First-principles data

compound; method; remark; log10 of an upper limit on the rate constant (cm³ molecule⁻¹ s⁻¹) at 100 °C in the high-pressure limit; log10 of an upper limit on the rate constant (cm³ molecule⁻¹ s⁻¹) at 200 °C in the high-pressure limit; log10 of an upper limit on the rate constant (cm³ molecule⁻¹ s⁻¹) at 300 °C in the high-pressure limit; log10 of an upper limit on the rate constant (cm³ molecule⁻¹ s⁻¹) at 400 °C in the high-pressure limit
insertion channel of the gas-phase GeH₂ + InCl₃ reaction leading to In(GeH₂Cl)Cl₂; collision theory for hard spheres 5 Å across; "not checked against measurements; no saddle was found, and the real rate may be far lower; may be far slower at low pressure"; -9.5; -9.5; -9.4; -9.4